Formula, Case, Functional, Nitrogen–iridium–nitrogen angle [deg]
gaseous Ir(Me-amd)(C2H4)2, "name: (N,N'-dimethylacetamidinato)bis(ethylene)iridium", ωB97X-D3(BJ), 63